We ran HSE06@PBE on BaPbZr2O6 [P4/mmm, #123] (under uniaxial strain of -1.6% in the [001] direction) and found that its calculated lowest direct band-gap energy E_dir is 4.980 eV.